Computed values

Compound	Symmetry	Case	Method	WF [eV]
CaRh2ZnP	P4/nmm	(111) surface	r2SCAN meta-GGA	3.9
TaNiB2(111)	Cmcm, #63	no spin	GGA-PBEsol	4.7
PtSnTe(010)	Pca21, #29	-	r²SCAN+rVV10	5.0
CuAs(10-10)	P63/mmc, #194	-	r2SCAN meta-GGA	4.7